Cu2O (copper(I) oxide) (Pn-3m), N_O center, net spin 1 μB at charge 0 and 0 μB at charge -1 | DD-r2SCAN (remark: such barriers missed their lab check, and real ones can be far lower) | Marcus capture barrier (hole capture at charge -1): 1.46 eV
interstitial oxygen near the interface between amorphous Al2O3 and monolayer MoS2, 0.2 Å into the monolayer MoS2 from interface 1, bonded to 1 S at charge 0, bonded to 1 Al + 1 S at charge -2 | r2SCAN+rVV10 (remark: one site in one model; includes a wider rearrangement of the stack; the defect moves or rebonds away from this site; not converged with the cell's size; the same calculation in HSE06 missed its lab check) | effective correlation energy U (charge -1): -0.08 eV
reaction of HCl in water that cleaves the Ti–N bond of Ti(NH2)3–NHTi(NH2)3, a cluster model of N-rich Ti nitride, 3 further explicit waters, etchant at 1 mol/L, its parts already together, direct path with no adduct | ωB97M-V/C-PCM//B3LYP-D4 (remark: this method missed its lab check; the metal has fewer neighbors than in many solids, so may react far more easily than its film; the metal may hold too few waters; ωB97M-V's barriers on metals are below measured ones; forms with a further bridge, which can be much lower, were left out) | Gibbs energy barrier at 25 °C (largest rise from the reactants or any minimum reached first): 67.9 kJ/mol | log10 of the Eyring rate per bond in s⁻¹ (25 °C, 1 mol/L of preassociated etchant): 0.9
reaction Pt(acac)2(g) + 6 O2(g) → Pt(s) + 6 CO2(g) + 4 CO(g) + 7 H2(g), acac: acetylacetonate | RPBE//rev-vdW-DF2 (remark: this method missed its lab check, putting depositions too far uphill) | electronic reaction energy: -19.11 eV | reaction free energy with each gas at 1 bar (200 °C): -26.87 eV | reaction free energy with each gas at 1 bar (300 °C): -28.18 eV | reaction free energy with each gas at 1 bar (400 °C): -29.50 eV
hydroxylated (101) face of α-cristobalite SiO2 with 4.9 OH nm⁻² present as single silanols, band of the bend of CH bonded to two C and O (mixed with the umbrella of CH3 bonded to C; 2 modes per cell) at the reacting site after the step O-SiMe3* + AlMe2(OiPr) → O-AlMe(OiPr)* + SiMe4 (earlier: SiMe3(NMe2) binds at O-H and loses NMe2 as HNMe2), 1.6 nm² cell | DFT (PBEsol) (remark: not checked against measurements; the product may have lower forms; rough, from few k-points) | infrared intensity (per cell, summed over both in-plane directions): 10 km/mol
isolated Mg adatom on Au(100) | transition-state theory on r2SCAN+rVV10 (remark: this method missed its lab check on barriers; the prefactor is assumed, and may be tenfold off) | rate per path of exchange with a surface atom (25 °C): 6.2e+07 s⁻¹ | rate per path of exchange with a surface atom (100 °C): 6.2e+08 s⁻¹ | rate per path of exchange with a surface atom (250 °C): 8.6e+09 s⁻¹ | rate per path of exchange with a surface atom (400 °C): 3.7e+10 s⁻¹
CHCHCCH* + O* -> CHCCHC* + OH* on Rh (100) | harmonic transition-state theory on r2SCAN+rVV10//rev-vdW-DF2 (remark: the same calculation in rev-vdW-DF2 missed its lab check on barriers) | log10 of the forward rate constant in s⁻¹ (200 °C, per site at unit coverages): 0.2 | log10 of the forward rate constant in s⁻¹ (300 °C, per site at unit coverages): 2.4 | log10 of the forward rate constant in s⁻¹ (400 °C, per site at unit coverages): 3.9 | log10 of the backward rate constant in s⁻¹ (300 °C, per site at unit coverages): 2.8
amorphous InGaZnO4 (cooled at 3 K/ps), O atom (bonded to 1 In, 1 Ga and 2 Zn; 3.68 Å from the defect) at an O vacancy holding one H (charge -1; as H on metal; the missing O was bonded to 1 In, 1 Ga and 2 Zn; nearest metals Zn at 1.3 Å, Ga at 1.9 Å, Zn at 1.9 Å, In at 2.6 Å and Ga at 3.2 Å) | r2SCAN meta-GGA (remark: not checked against measurements; a learned potential made the glass; it may ionize in a larger cell; metals trap two of the electrons, and in HSE06 such forms are almost never as stable as charge +1; without the cell's charged background, about 0.2 eV higher per unit of positive charge; with the core hole its sign may differ) | initial-state O 1s binding-energy shift (relative to its element's mean in the defect-free film): 0.19 eV | initial-state O 1s binding-energy shift (relative to the same atom without the defect): -0.20 eV
a shorted capacitor of polar (Pca21) Hf0.5Zr0.5O2 (001) between RuAl(110) electrodes, 8 cation planes thick, ordered alloy, CsCl-type RuAl strained to fit the film, abrupt single-domain model, polarization counted from cubic fluorite, with 1 O removed for each outermost cation at its top interface, polarized toward the top interface, planes counted from the interface that the polarization points away from | r2SCAN+rVV10 (remark: not checked against measurements) | out-of-plane polar cation-anion offset in cation plane 2: 0.22 Å | out-of-plane polar cation-anion offset in cation plane 3: 0.23 Å | out-of-plane polar cation-anion offset in cation plane 4: 0.23 Å | out-of-plane polar cation-anion offset in cation plane 5: 0.23 Å | out-of-plane polar cation-anion offset in cation plane 6: 0.23 Å | out-of-plane polar cation-anion offset in cation plane 7: 0.21 Å
the gas-phase insertion TaH3Cp2 + GeH2 → TaH2(GeH3)Cp2 | transition-state theory with Eckart tunneling on PW6B95-D3(BJ)//ωB97X-D3(BJ) (remark: the same calculation in ωB97M-V missed its lab check on rates; in ωB97M-V at 300 °C it's limited by collisions, so only an upper bound; overstated, as the saddle lies below the reactants; may be far slower at low pressure) | log10 of the rate constant in cm³ molecule⁻¹ s⁻¹ (100 °C, high-pressure limit): -9.5 | log10 of the rate constant in cm³ molecule⁻¹ s⁻¹ (200 °C, high-pressure limit): -9.5 | log10 of the rate constant in cm³ molecule⁻¹ s⁻¹ (300 °C, high-pressure limit): -9.5 | log10 of the rate constant in cm³ molecule⁻¹ s⁻¹ (400 °C, high-pressure limit): -9.4
hexagonal La2O3 (P-3m1), Ba on La's site | r2SCAN meta-GGA | Bader charge of the Ba atom (defect charge +1): 1.52 e | Bader charge of the Ba atom (defect charge -1): 1.50 e
O vacancy with added H near the amorphous Al2O3/amorphous InGaZnO4 interface, 2.0 Å into the amorphous Al2O3 from interface 1 | HSE06 hybrid DFT (remark: one site in one model; the defect moves or rebonds away from this site; a lower structure may be missing; the passivant doesn't stay bonded at the defect; includes a wider rearrangement of the stack; its depth differs with its charge; not checked against measurements) | binding energy (positive if bound) relative to interstitial H 5.2 Å into the amorphous Al2O3 (Fermi level at the VBM of amorphous InGaZnO4): 0.39 eV | binding energy (positive if bound) relative to interstitial H 5.2 Å into the amorphous Al2O3 (Fermi level at the CBM of amorphous InGaZnO4): 0.39 eV